DFT results

Calculations on a freestanding sheet of PdCl2 (palladium(II) chloride) with HSE yield a unit-cell edge length a of 4.121 Å, a lattice parameter b of 6.402 Å and a vertical distance between the top and bottom atoms of 2.617 Å.
Calculations on the (100) surface of Cu2Ge3O8 (C2/m) (14.4 Å film) with r²SCAN+D3(BJ) (remark: not the ground state) yield a CBM depth below vacuum of 5.89 eV.
With MACE-MPA-0 (machine-learned potential), we obtain for the potassium manganese antimonide KMnSb (P4/nmm, No. 129) (remark: not the ground state) a formation energy from the elements of -0.18 eV per atom.
Calculations on Y substituting for Mo in scheelite-type SrMoO4 (I41/a) (25% Y) with HSE yield a computed widest DOS gap near the Fermi level E_F of 2.087 eV, a computed HOMO-LUMO energy gap ΔE_HL of 0.842 eV, a net spin magnetization integrated over the cell of 3 μ_B and a largest local spin magnetic moment μ_spin of 0.865 μ_B.
Calculations on Ta5NbSi4 (P4/m) with MS-B86bl yield a mean density of states in a window of roughly ±0.4 eV centred on E_F of 0.529 states/eV per atom and a ΔE_mix vs. P4/mbm Nb3Si2 and P4/mbm Ta3Si2 of 7.823 meV atom⁻¹.
Calculations on a (100) slab of SSeTeZn3 (Imm2, No. 44) (6.1 Å thick layer) with HSE06@PBE yield a computed lowest direct bandgap of 2.397 eV.
With r²SCAN, we obtain for Au substituting for Ru (AuRu) (site 5 of 5) in intermetallic RuIr (Cm, No. 8) (1 of 15 replaced) an energy of substitution of 1.54 eV.
With HSE, we obtain for a (111) slab of antifluorite dimagnesium carbide (12.5 Å thick layer) a computed lowest direct bandgap of 1.373 eV.
Calculations on a freestanding sheet of Bi2Se2Te (R3m, No. 160) (number of layers: 2) with rVV10 (remark: doubtful) yield an ionization potential (IP) of 5.15 eV.
Calculations on Te substituting for S (TeS) (next to 1 Ag, 2 In and 1 Sn) in silver indium tin sulfide AgIn3Sn2S8 (R3m, No. 160) (1 of 16 replaced) with HSE03 (remark: doubtful: the average over energy may be far from the value at the Fermi level itself, and can even change the other way) yield a mean density of states in a window of roughly ±0.4 eV centred on E_F of 0.058 states/eV per atom.
Calculations on the (100) surface of GaAl4N5 (I-4) (7.0 Å film) with TASK yield a CBM depth below vacuum of 4.16 eV.
With GGA-PBEsol, we obtain for neutral antisite Ge on the Al sublattice (GeAl) in AlAsGeSr2 (P-1, No. 2) (30-atom supercell) a computed HOMO-LUMO energy gap ΔE_HL of 0.000 eV.